Compound & Symmetry & System & Theory & Result \\
\hline
Li8Mn5O10 & P1 & transition: Néel & HSE06 fit to orders, Monte Carlo & Néel point from a fit to magnetic orders with the HSE06 hybrid functional 49 K \\
Hf5ZrC4 & C2/m & (001) surface & r2SCAN meta-GGA & specific surface energy 2.22 J/m^2 \\
GeVO$_4$ & No. 109 & - & DFT (HSE06) & HSE06 starting-point band gap for G0W0 2.85 eV \\
γ-lithium iron(III) oxide & No. 141 & element: Fe & PBEsol+U+V & mean linear-response U 6.00 eV; average intersite interaction V with the ligands from linear-response theory 1.02 eV; d character of the VBM (PBEsol+U+V) 16 % \\